Simulation summary

compound & space group & system & theory & remark & static dielectric constant ε$_{0}$ \\
\hline
RbP$_{3}$ & I4/mcm & - & r2SCAN meta-GGA & - & 7.0 \\
BaPdO3 & C2/m & - & r2SCAN+D3(BJ)-ATM & - & 20.1 \\
tetragonal yttrium niobate & I4$_{1}$/a & -1.5% [001] uniaxial strain & DFT (PBEsol) & - & 21.8 \\
Cs4Ca4SbPAs2 & I4mm & - & r2SCAN meta-GGA & - & 11.9 \\
LiYSTe & P3m1 & - & DFT (PBEsol) & - & 12.3 \\
ordered MgS$_{0.25}$Te$_{0.75}$ & P3m1 & - & DFT (PBEsol) & - & 8.2 \\
Mg$_{2}$Cd$_{2}$ZnS$_{5}$ & Cm & - & r2SCAN meta-GGA & - & 7.8 \\
Sr$_{4}$P$_{2}$ClBr & P2/m & - & GAM & - & 15.2 \\
Sr$_{4}$ZrPb$_{3}$O$_{12}$ & P$\bar{1}$ & -1.6% isotropic strain within the (010) plane & DFT (PBEsol) & - & 22.1 \\
Cu2SiS3 & Cmc21 & -2% uniaxial strain along [100] & r2SCAN meta-GGA & - & 9.6 \\
CaSi$_{2}$O$_{5}$ & C2/c & using the CaGe$_{2}$O$_{5}$ cell parameters & r2SCAN+D3(BJ)-ATM & - & 13.5 \\
magnesium hafnate (MgHfO$_{3}$) & R$\bar{3}$ & - & AM05 & - & 14.3 \\
ordered Ba$_{0.5}$Sr$_{0.5}$SeO$_{3}$ & R$\bar{3}$, rhombohedral & [1$\bar{1}$00] axis strained uniaxially by +1.5% & r2SCAN meta-GGA & - & 10.5 \\
LiBSe$_{2}$ & I$\bar{4}$2d & - & BLYP & - & 8.3 \\
B$_{2}$CSe & I$\bar{4}$2d & - & DFT (PBEsol) & doubtful & 10.4 \\
KRbAl$_{2}$Se$_{4}$ & Pm & using the KRbAl$_{2}$S$_{4}$ cell parameters & DFT (PBEsol) & - & 7.7 \\
Li$_{4}$Ag$_{4}$Se$_{3}$S & Cm & - & r2SCAN meta-GGA & doubtful & 11.8 \\
Al4C2SSe & I-4 & +3.6% shear strain between [100] and [001] & DFT (PBEsol) & doubtful & 11.3 \\
BaSr$_{3}$Ca$_{2}$S$_{6}$ & Cm & - & r2SCAN meta-GGA & - & 11.3 \\
CdLu$_{2}$SiO$_{6}$ & R$\bar{3}$ & - & r2SCAN meta-GGA & - & 14.6 \\
LaTlSSe & P$\bar{6}$m2 & - & r2SCAN meta-GGA & - & 22.1 \\
chalcopyrite MgSiAs2 & I-42d & at 2 GPa & r2SCAN meta-GGA & - & 10.6 \\
Cs$_{2}$GeF$_{2}$Cl$_{4}$ & I4/mmm & +1% isotropic strain within the (001) plane & DFT (PBEsol) & - & 6.7 \\
silver aluminum oxide (AgAlO$_{2}$) & Pna2$_{1}$ & +4.5% [001] uniaxial strain, lateral dimensions fixed & r2SCAN meta-GGA & - & 10.9 \\